[HSE06-D3(BJ)//r2SCAN+rVV10] amorphous TiO2 with 4.1 OH/nm², reaction O-[C5H13O2Si]* + Hf(NMe2)4 → O-Hf(NMe2)3* + [C5H13O2Si]NMe2 (Hf(NMe2)4 = tetrakis(dimethylamido)hafnium) at a full inhibitor layer of trimethoxy(propyl)silane (bound by Si(nPr)(OMe)3 + H* → SiC5H13O2* + CH4O; 2.0 per nm²), 1.46 nm² supercell (remark: not checked against measurements; one patch of a glass that a learned potential made; the separated products may be too high): ΔE, separated reactants → separated products = -0.40 eV
[DFT (LDA)] polar orthorhombic (Pca21) ZrO2 with 12.5% Ce on the cation sites, the dopants clustered on neighbouring sites, 0 GPa, relaxed Zr28Ce4O64 supercell, single domain, 1-axis on the long axis, 3-axis on the polarization vector as defined from cubic fluorite (remark: not checked against measurements): elastic tensor component C11 = 373 GPa, elastic tensor component C22 = 390 GPa, elastic tensor component C33 = 378 GPa, elastic tensor component C23 = 143 GPa, elastic tensor component C13 = 138 GPa, elastic tensor component C12 = 161 GPa
[vdW-DF2] C2H2 on unpassivated, bare Mo(110), non-dissociative adsorption, θ = 0.89 nm⁻² (remark: the same calculation in r2SCAN+rVV10 missed its lab check): adsorption energy, negative when adsorption is favourable = -2.95 eV
[ωB97M-V without VV10//ωB97X-D3(BJ)] gaseous PH2(NMe2), name: (dimethylamino)phosphine (remark: not checked against measurements): mean static electronic polarizability volume α′ = 9.39 Å³
[DFT (PBEsol)] fcc Cu Σ3 (22-1)/(001) [1-10] asymmetric tilt grain boundary (remark: not checked against measurements): work of separation per unit area = 3.03 J/m^2
[transition-state theory on rev-vdW-DF2//r2SCAN+rVV10] pristine Co(0001), reaction hexyne → C6H9* + H* (by C-H scission; hexyne = 3-hexyne), A = 0.84 nm², P = 10 Pa (remark: this method missed its lab check on sticking probabilities; assumes that the H is carried off): log₁₀ of the net reaction rate per surface site (s⁻¹) at 150 °C, side reactions ignored = 4.5, log₁₀ of the net reaction rate per surface site (s⁻¹) at 250 °C, side reactions ignored = 4.4, log₁₀ of the net reaction rate per surface site (s⁻¹) at 350 °C, side reactions ignored = 4.4, log₁₀ of the net reaction rate per surface site (s⁻¹) at 450 °C, side reactions ignored = 4.3
[HISS] interstitial H in amorphous In-Zn oxide (In:Zn = 1:1), 162-atom sample no. 5 (remark: a learned potential made the glass; not checked against measurements): depth of the (+1/-1) level below the conduction band edge with each charge state at its most stable site and only the hydride counted at -1 = -0.75 eV, depth of the thermodynamic transition level ε(+1/-1) below the CBM, using the most stable site for each charge = -0.62 eV
[PBEsol + Landauer transport] asymmetric tilt GB with tilt axis [110], misorientation angle 90.0° and boundary planes (-1 1 0) and (0 0 -1) in CsCl-type RuAl (remark: the same calculation in r2SCAN missed its lab check on pure metals' clean boundaries; without spin, though a magnetic state lies lower): specific resistance (resistance × area) = 1.87 fΩ m², 1 − T̄ for electrons incident from the (-1 1 0) grain (T̄ = mean transmission probability) = 72.1 %, 1 − T̄ for electrons incident from the (0 0 -1) grain (T̄ = mean transmission probability) = 70.1 %, area-normalized Landauer conductance = 0.3802 ×10¹⁵ S/m²
[ωB97M-V//ωB97X-D3(BJ)] gas-phase dissociation ZrMe(OMe)⁺ → Zr(OMe)⁺ + CH3 (remark: not checked against measurements): dissociation energy at 0 K = 2.93 eV
[harmonic transition-state theory on r2SCAN+rVV10//rev-vdW-DF2] the reaction CCCCC* → CCC* + C2* on Co/Si-terminated CoSi(100) (remark: the same calculation in rev-vdW-DF2 missed its lab check on barriers; the slab's lower magnetic state isn't used): log10 kf(200 °C) in s⁻¹ = 3.7, log10 kf(300 °C) in s⁻¹ = 5.3, log10 kf(400 °C) in s⁻¹ = 6.5, log10(k_rev/s⁻¹) at 300 °C, per site at unit coverages = 2.2
[DFT (PBEsol)] alpha-Al2O3 (R-3c), Mg migration by the interstitial mechanism, path: the lowest for long-range travel, charge +2 (remark: not checked against measurements): activation energy for migration = 2.68 eV, migration volume ΔVm = ∂Em/∂P = 10.1 Å³, dE_m/dε for in-plane biaxial strain, (001) plane (ε > 0 in tension) = -23 meV/%, (∂Em/∂ε)_min over orientations, uniaxial stress along [100], tension positive = -31 meV/%, maximum strain derivative of the migration barrier over orientations, uniaxial stress along [100] (tensile strain positive) = 11 meV/%
[CCSD(T)//ωB97X-D3(BJ)] the gas-phase dissociative ionization e⁻ + BHI2 → BHI⁺ + I + 2 e⁻ (remark: not checked against measurements): thermodynamic energy threshold E_thr at 0 K = 10.71 eV
[ωB97M-V//ωB97X-D3(BJ)] gas-phase ion-pair formation e⁻ + MoCp2F2 → MoCpF2⁺ + Cp⁻ + e⁻ (remark: not checked against measurements; a ground state's spin is unsure): thermodynamic energy threshold E_thr at 0 K = 7.80 eV
[r2SCAN+SOC] YRu3B2 (P6/mmm), r2SCAN-optimized geometry: ρλ along the a axis at constant λ = 13.4 ×10⁻¹⁶ Ω m², ρλ along the c axis at constant λ = 8.92 ×10⁻¹⁶ Ω m², ρ·λ (constant-MFP model, with ρ taken as 3/Tr σ) = 11.5 ×10⁻¹⁶ Ω m²
[RPBE-D3//r2SCAN+rVV10] AlMe3 adsorbed on α-cristobalite SiO2(101) with 2.4 OSiMe3 and 2.4 OH per nm², non-dissociative adsorption, θ = 0.61 nm⁻² (remark: not checked against measurements; distant slab atoms move, so it may depend on the cell's size; one of several forms of this termination; counts from the monomer, though the vapour can be largely dimers): adsorption energy, negative when adsorption is favourable = -0.66 eV
[LAK + Boltzmann transport with a constant mean free path] Cu3Ti-type Cu3Sn, crystal structure from r2SCAN, cell edges a, c, b in order of increasing length (remark: not checked against measurements): Δρ⊥/ρ0 (orbital, averaged over three axes, Bλ = 100 T·nm) = 2.5 %, Δρ⊥/ρ0 (orbital, averaged over three axes, Bλ = 1000 T·nm) = 47 %, longitudinal orbital magnetoresistance Δρ/ρ at Bℓ = 100 T nm, averaged over three axes = 1.1 %, longitudinal orbital magnetoresistance Δρ/ρ at Bℓ = 1000 T nm, averaged over three axes = 22 %